DFT results

According to r²SCAN, Fe4Ni7Pt (P-1, no. 2) has a N_3d(EF) of Fe in states/(eV·Fe atom) of 0.70, a N_3d(EF) of Ni in states/(eV·Ni atom) of 0.60 and a N_5d(EF) of Pt in states/(eV·Pt atom) of 0.49. At the r²SCAN level, CrNi4 (I4/m, no. 87) (remark: metallic, and in good metals electrons carry most of the heat) shows a K/μ of 1.98, a longitudinal elastic wave velocity (vl) of 6.17 km/s, a sound velocity vT (shear mode) of 3.39 km/s, a mean acoustic wave velocity of 3.78 km/s, a Debye temp. of 509 K and a minimum lattice thermal conductivity κ_min of 1.5 W/(m K). At the r²SCAN level, NbCo2B2 (I4/mmm) (remark: metallic, and in good metals electrons carry most of the heat) shows a Wiedemann–Franz electronic thermal conductivity at room temperature of 55 W/(m K), a K/μ of 1.55, a longitudinal elastic wave velocity (vl) of 8.31 km/s, a sound velocity vT (shear mode) of 4.89 km/s, a mean acoustic wave velocity of 5.42 km/s, a Debye temp. of 760 K and a minimum lattice thermal conductivity κ_min of 2.2 W/(m K). At the r²SCAN level, Ti2Mo4In3C3 (C2/c, no. 15) shows a NN Mo–C separation of 2.11 Å, a NN Ti–C separation of 2.12 Å and a NN Ti–In separation of 2.97 Å. According to r²SCAN, Y3AgIn2 (P-3m1) has a ⟨V_Bader⟩(Y) of 18.0 Å3, a ⟨V_Bader⟩(Ag) of 30.2 Å3 and a ⟨V_Bader⟩(In) of 35.3 Å3. According to r²SCAN, Sc3RhAl3Si2 (P-62m, no. 189) has a volume-normalized absorption cross section of a small nanosphere in water (400–700 nm) of 11 μm²/μm³ and a volume-normalized absorption cross section of a small nanosphere in water (700–1350 nm) of 4.0 μm²/μm³. According to r2SCAN+rVV10, Au3Ge2Bi2 (C2/m) has a ħω_p of 4.71 eV, a vF,rms of 7.48 ×10⁵ m/s, a ρλ of 17.8 ×10⁻¹⁶ Ω m², a lowest plasma frequency ωp of 4.16 eV, a largest principal plasma frequency of 5.26 eV and a best-axis ρλ of 15.3 ×10⁻¹⁶ Ω m². According to r²SCAN, Fe2NiIr (Cmmm, no. 65) has a maximum sphere-projected spin moment of 3.16 μ_B and an energy of the lowest competing magnetic order relative to the lowest altermagnetic order of -240 meV per magnetic atom. At the r²SCAN level, TiGaAl4 (Cmc21, no. 36) shows a mean Bader charge on titanium atoms of 0.96 e, a mean Bader charge on gallium atoms of -1.11 e and a mean Bader charge on aluminum atoms of 0.04 e. At the r²SCAN level, Na3CeZr2S6 (C2/m, no. 12) shows a theoretical band-gap energy of 0.00 eV. According to r²SCAN, Y2Ir5InB2 (P4/mbm) has a volume-normalized absorption cross section of a small nanosphere in water (400–700 nm) of 13 μm²/μm³ and a volume-normalized absorption cross section of a small nanosphere in water (700–1350 nm) of 4.4 μm²/μm³. At the r²SCAN level, Cu6InO8Cl (Fm-3m, no. 225) shows a ħω_p of 1.40 eV, a vF,rms of 2.62 ×10⁵ m/s, a ρλ of 69.2 ×10⁻¹⁶ Ω m² and a transport spin polarization Pt of 99 %. According to r2SCAN+rVV10, C14H16O2Pd (C2221, no. 20) has an energy above the hull (EAH) of 212 meV per atom, a cohesion energy of 4.81 eV/atom and a ρ of 1.88 g/cc. According to r²SCAN, IrCuAu (P4/nmm, no. 129) has a real relative permittivity (n² − k²) at 633 nm of -15 and an ε″(633 nm) of 28. According to r²SCAN, Sr3Au2Al4 (C2/m, no. 12) has an interband imaginary permittivity ε″ at 0.5 eV of 47, an interband imaginary permittivity ε″ at 0.75 eV of 41, an interband imaginary permittivity ε″ at 1 eV of 32, an interband imaginary permittivity ε″ at 1.25 eV of 24, an interband imaginary permittivity ε″ at 1.5 eV of 21 and an interband imaginary permittivity ε″ at 2 eV of 14. At the r²SCAN level, ZrTa(PO4)3 (R3c, no. 161) shows a modulus of elasticity in shear of 41.4 GPa, a Young's modulus E of 109 GPa, a Poisson's ratio (μ) of 0.31, a ρ of 3.67 g/cc, a K of 75.8 GPa and an A^U of 2.8. At the r²SCAN level, SrCaGa2Si2 (P63/mmc, no. 194) shows a ħω_p (intraband, unscreened) of 3.95 eV, an unscreened plasma energy (minimum over polarisation directions) of 3.32 eV, a lowest-energy plasmon of 13.17 eV, a solar absorptance αs (opaque) of 57 %, a daylight transmission at 10 nm thickness of 33 % and a spectral extent of optical hyperbolicity of 0.00 eV. According to r2SCAN+rVV10, SrSnO2 (Pmmn) has a mdh* of 5.2 m_0, a Nv at room temperature of 3e+20 per cm³ and an energy separation between the two highest valence bands of 0.00 eV. According to r2SCAN + SOC, SbPO2Cl6 (P21/c, no. 14) has a spin-splitting energy ΔE (VB) of 0.00 meV, a VB spin-splitting coefficient α of 0.00 eV Å, a conduction-electron spin splitting of 0.00 meV and a CB spin-splitting coefficient α of 0.00 eV Å. According to r²SCAN, FeTa2Se4 (C2/m) has a bulk modulus of 86 GPa. According to r²SCAN, Y2MgPt2 (P4/mbm, no. 127) has a R(450 nm) of 44 %, a R(550 nm) of 49 %, a R(633 nm) of 61 % and a R(650 nm) of 62 %. At the r2SCAN+U level, CeSc(BO3)2 (R-3) shows a theoretical minimum direct energy gap of 2.09 eV. At the r²SCAN level, Y4AgGa3 (P4/mmm, no. 123) shows a R(450 nm) of 54 %, a R(550 nm) of 55 %, a R(633 nm) of 60 % and a R(650 nm) of 60 %. According to r²SCAN, Ca2Ir2In3Ga (Cm, no. 8) has an elastic constant C11 of 91.2 GPa, an elastic constant C12 of 54.9 GPa, an elastic constant C13 of 45.8 GPa, an elastic constant C22 of 103 GPa, an elastic constant C23 of 90.2 GPa and an elastic constant C33 of 103 GPa.